Calculated properties

Within r2SCAN+rVV10, a short-circuited Mo(110)/Hf0.5Zr0.5O2(001)/Mo(110) capacitor with a polar Pca2_1 film (8 cation planes thick, ordered alloy, bcc Mo strained to fit the film, abrupt single-domain model, polarization counted from cubic fluorite, polarized from bottom to top, one added O atom between cation planes 5 and 6 from the bottom, one per 79 Å², neutral cell, planes counted from the interface the polarization points away from) (remark: not checked against measurements; the added atom left the layer that it was put in; the defect may be spread over several sites) is found to have an out-of-plane polar off-centering of cations relative to anions in cation plane 2 of 0.32 Å, an out-of-plane polar off-centering of cations relative to anions in cation plane 3 of 0.33 Å, an out-of-plane polar off-centering of cations relative to anions in cation plane 4 of 0.34 Å, an out-of-plane polar off-centering of cations relative to anions in cation plane 5 of 0.35 Å, an out-of-plane polar off-centering of cations relative to anions in cation plane 6 of 0.35 Å and an out-of-plane polar off-centering of cations relative to anions in cation plane 7 of 0.27 Å.